Simulation summary

With transition-state theory on r²SCAN+rVV10 with PBEsol's prefactor, we obtain for a single Rh adatom at an A step (with a square microfacet), with Ti in every second site of its edge, of Rh(111) (remark: this method missed its lab check on barriers; the slab's magnetism may be an artefact; the added element's arrangement is assumed) a terrace site-to-site jump frequency per path at 25 °C of 5.6e+08 s⁻¹, a terrace site-to-site jump frequency per path at 100 °C of 3e+09 s⁻¹, a terrace site-to-site jump frequency per path at 250 °C of 2e+10 s⁻¹ and a terrace site-to-site jump frequency per path at 400 °C of 5.7e+10 s⁻¹.